Computed values

- zinc-blende SnC (1 1 0) surface, 5.4 Å film, hydrogen-capped: DFT-PBE electron affinity 2.37 eV
- t-HfO$_{2}$ (1 0 0) surface, 8.9 Å film: AM05 ionization energy 4.94 eV
- rhombohedral BeSnAs$_{2}$ (11$\bar{2}$0) surface (R3m), 5.9 Å film: DFT (LDA) surface energy 0.83 J/m²
- rutile SnO$_{2}$ (1 0 0) surface, 11.9 Å film: r2SCAN+rVV10 ionization energy 8.48 eV; vs measured: SnO2 (P42/mnm): ionisation energy 7.9 eV
- GeSe2 (Pa-3), (110) surface, 4.8 Å film: DFT-PBEsol surface energy 0.21 J/m²
- monoclinic NaLiCoAlO$_{4}$ (Cm): DFT-PBE energy of mixing from Na2CoAlO4 and Li2CoAlO4 in the C2/m structure 23.45 meV/atom
- rhombohedral RuNiAl$_{4}$ (R$\bar{3}$m), Pd substitutional on Ru, 1 in 4: SevenNet-0 (machine-learned potential) substitution energy -1.18 eV
- GaAl3P2As2 (Pm), Si substituting for As (next to 4 Al), 12.5% Si: DFT-r2SCAN lattice constant a 6.828 Å, lattice constant b 3.921 Å, lattice constant c 6.869 Å, mean distance from the doped site to its 4 nearest neighbours 2.418 Å, change in volume per atom 0.126 %
- hexagonal Rh$_{2}$Al$_{5}$ (P6$_{3}$/mmc), Ir substitutional on Rh (9-fold site), 1 in 8: DFT-r2SCAN density of states within about 0.4 eV of the Fermi level 0.156 states/eV per atom
- YScN2 (C2/m): DFT-PBEsol bulk modulus 184 GPa
- monoclinic TiSnSSe$_{3}$ (Pm), free-standing 2D crystal, 2 layers: DFT (LDA) cleavage energy 0.30 J/m²
- orthorhombic CuBiSCl$_{2}$ (Cmcm), neutral S self-interstitial, 30-atom cell, from the pure elements: PBE+D3(BJ) formation energy 1.04 eV
- monoclinic ordered In$_{0.5}$Ga$_{3}$Al$_{1.5}$SbP$_{6}$ (C2): rev-vdW-DF2 density of states within about 0.4 eV of the Fermi level 0.139 states/eV per atom
- monoclinic AsSbS$_{3}$ (C2/m), neutral Sb vacancy, 30-atom cell: r2SCAN+D3(BJ) mean outward shift of the defect site's first shell of neighbours 0.118 Å, largest shift of a host atom 0.809 Å
- orthorhombic PdNiGeSi (1 0 0) surface (Pmn2$_{1}$), 3.4 Å film: DFT-PBE work function 4.64 eV
- monoclinic GeSi$_{2}$N$_{4}$ (P2$_{1}$/m), In substitutional on Ge, 1 in 4: HSEsol (remark: doubtful) net spin moment of the cell 1 μB